DFT results

isolated system of one neutral bromine atom and one neutral tungsten atom, lowest state found, impact parameter b = 0, vs. E_cm by scalar-relativistic Hartree-Fock (remark: not checked against measurements; lacks spin-orbit coupling, which matters here) -> minimum approach distance at an energy of 1 eV 1.968 Å, minimum approach distance at an energy of 3 eV 1.879 Å, minimum approach distance at an energy of 10 eV 1.700 Å, minimum approach distance at an energy of 30 eV 1.468 Å, minimum approach distance at an energy of 100 eV 1.181 Å
amorphous In-Ga-Zn-O (In:Ga:Zn = 1:3:2), O atom (neighbours Ga at 1.79 Å (which has 4 O), Ga at 1.83 Å (3 O), Zn at 2.46 Å (5 O); 3.4 Å from the defect) at an O vacancy (charge +1; the missing O was bonded to 2 Ga and 1 Zn; nearest metals Ga at 1.8 Å, Ga at 1.9 Å, Zn at 2.7 Å, Ga at 3.5 Å and Zn at 3.6 Å) by LAK on r²SCAN geometries (remark: a learned potential made the glass; this form is never the stable one in HSE06) -> local s spin magnetization inside the PAW sphere 0.003 electrons, p-orbital spin population in the atom's PAW sphere 0.062 electrons
a-InGaZnO₄ at a low density of 5.24 g/cm³, Ga atom (bonded to 4 O; 3.03 Å from the defect) at interstitial H (charge +1; as a hydroxyl; nearest metals In at 2.6 Å, In at 2.7 Å, Ga at 3.0 Å, Ga at 3.1 Å and Zn at 3.1 Å) by LAK on r²SCAN geometries (remark: such values missed their lab check; a learned potential made the glass) -> ⁷¹Ga quadrupolar coupling constant C_Q -15.6 MHz
fluorinated α-Al2O3(0001), with 10.2 F per nm², reaction Al(C2H5)* + 2 F* → Al vacancy + AlF2(C2H5)(g) at a top Al atom (originally bonded to 3 F and 3 O), in a rebuilt form of the surface, 1.37 nm² cell by RPBE//r²SCAN+rVV10 (remark: not checked against measurements; a state may be metastable; the starting site has a lower form; the surface has many rebuilt forms, and lower ones may exist) -> E_des of the etch product 2.61 eV
loss of the (CH₃)₃CN ligand from Ta((CH₃)₃CN)* to give Ta* + (CH₃)₃CN* on the Si termination of TaSi₂(101̄2) by harmonic transition-state theory on RPBE//rev-vdW-DF2 -> log10 k_fwd (s⁻¹) at 200 °C 1.4, log10 k_fwd (s⁻¹) at 300 °C 3.4, log10 k_fwd (s⁻¹) at 400 °C 4.9, log10 of the reverse reaction rate per site in s⁻¹ at unit coverages and 300 °C 10.7
antiparallel bilayer HfSe₂ with AbC AcB stacking, in-plane lattice strained +2% along both axes, site letters run upward, cations lowercase and anions uppercase by rev-vdW-DF2 (remark: not checked against measurements) -> Δφ (electrostatic potential in vacuum, above minus below) 64.3 mV, interlayer C-mode frequency (rigid-layer approximation) 11.7 cm⁻¹, interlayer breathing mode frequency in the rigid-layer approximation 26.7 cm⁻¹, change in average atomic-site electrostatic potential from the bottom layer to the top layer 53.7 mV
amorphous TiO₂ film surface with an areal OH density of 4.1/nm², (cyclopentadienyl)tris(dimethylamido)hafnium adsorbed, A = 1.46 nm², P = 10 Pa by transition-state theory on optB88-vdW//r²SCAN+rVV10 (remark: not checked against measurements; one patch of a glass that a learned potential made; the adsorbed molecule has a nearly broken bond) -> log10(equilibrium coverage) of the molecularly adsorbed species at 250 °C, as a fraction of sites and with reactions neglected -1.7
cadmium-doped ZrO₂, monoclinic P21/c polymorph, 3.12% cation-site substitution, 1.56% of O sites vacant as compensation, zero stress, one Zr₃₁CdO₆₃ special quasirandom structure (SQS) by r²SCAN+rVV10 -> ρ 5.825 g cm⁻³, effective frequency of the polar phonons 346 cm⁻¹
ordered Sc₀.₁₂₅Al₀.₈₇₅N (space group Cm), Si(Sc) center, atomically ordered alloy by HSE06 -> nearest-neighbour Si–N distance, charge state +1 1.77 Å, Si off-site displacement, q = +1 0.05 Å
amorphous SiO₂ surface model (OH coverage = 4.1 nm⁻²), band of the wag of CH2 bonded to C and Si (mixed with the rock of CH3 bonded to C; one mode per cell) at the reacting site after the step O-H* + Si(nPr)(OMe)3 → O-Si(nPr)(OMe)2* + MeOH, simulation cell of 1.5 nm² by rev-vdW-DF2 (remark: not checked against measurements; one small patch, and a learned potential made the glass; the product may have lower forms) -> integrated IR absorption intensity per cell, polarised along the surface normal 21 km/mol
single Ru adatom on Ru(0001) with a 3:1 Ru:Sb mixed surface layer by PBEsol (remark: functionals disagree on its spin; the added element's arrangement is assumed) -> exchange-reaction energy with a surface atom -2.917 eV
aqueous scission of the germanium–oxygen bond in Ge(OH)₃-OGe(OH)₃ (a molecular model for GeO₂) by HF in the presence of H₃O⁺, microsolvated by 3 additional H2O, c(preassociated etchant) = 1 mol/L, associative path by B3LYP-D4/C-PCM (remark: this method missed its lab check) -> Gibbs free energy at 25 °C of the upper point relative to the lower point (points taken from the ωB97M-V barrier) 17.4 kJ mol⁻¹